Calculated properties

r2SCAN gives La interstitial in a-TiO2 (charge state +3, averaged over the lowest-energy site in each cell) (remark: a learned potential made the glass) a Bader charge of La of 2.26 e and a net spin moment of 0 μB.
r²SCAN+rVV10 predicts that a surface O atom (bonded to 2 Si; 2.8 Å below the adsorbate-free surface's top heavy atom) beside reacted RuO4 (turned into CH3O4Ru (with CH3 from the slab, on Si)) on a-SiO2 with CH3 bonded to surface Si at 4.1 groups/nm² (at a coverage of 0.69/nm²) (remark: one small patch, and a learned potential made the glass; other products may be lower) has a bond length O-Si of 1.61 Å.